Zr6FeAs2 (P-62m, hexagonal) by PBEsol+DMFT → computed band gap 0.00 eV
Fe3CoNi (P4mm), (110) surface, 3.5 Å film by vdW-DF-C09 (remark: doubtful) → spin polarisation near the Fermi level -66.35 %
(111)-oriented Ca6Mg2N surface (Fm-3m, cubic), 17.7 Å slab by r2SCAN → mean distance to the nearest neighbour 2.686 Å, distance between the film's outermost nuclei 14.63 Å, shortest distance between two atoms 2.378 Å
ordered PbSr0.5Ca0.5Te2 (P2/m, monoclinic) by r2SCAN → density 6.186 g/cm³, mean distance to the nearest neighbour 3.262 Å, lattice constant a 8.023 Å, lattice constant b 4.633 Å, lattice constant c 8.056 Å, β of the conventional cell 109.4 °